We ran r²SCAN+rVV10 on the reaction N-H* + Hf(NMe2)4 → N-Hf(NMe2)3* + HNMe2 (Hf(NMe2)4 = tetrakis(dimethylamido)hafnium) at a full inhibitor layer of butanethiol (bound by BuSH + NH2* → C4H9S* + NH3; 3.4 per nm²), less one molecule per cell, on Si(100)-(2×1), with one NH2 and one H on each dimer, and every NH2 on the same side of the row (1.18 nm² cell) (remark: an unconfirmed saddle) and found that its shorter reacting H-N distance at the transition state is 1.26 angstrom, its longer of the two reacting H-N distances at the TS is 1.33 angstrom, its shorter reacting Hf-N distance at the transition state is 2.24 angstrom and its longer of the two reacting Hf-N distances at the TS is 2.60 angstrom. When the reaction O-H* + Hf(NMe2)4 → O-Hf(NMe2)3* + HNMe2 (Hf(NMe2)4 = tetrakis(dimethylamido)hafnium) at a full inhibitor layer of 3-hexyne (bound by hexyne + H* → C6H11*; 2.8 per nm²), less one molecule per cell, on wurtzite-type CoO(0001) surface with a bridging OH coverage of 5.7 nm⁻² (model of the native oxide of Co) (1.40 nm² cell) is calculated with r²SCAN+rVV10, the reacting H-N distance at the transition state is 2.59 angstrom, the reacting Hf-O distance at the transition state is 3.16 angstrom, the reacting O-H distance at the transition state is 0.96 angstrom and the reacting Hf-N distance at the transition state is 2.06 angstrom.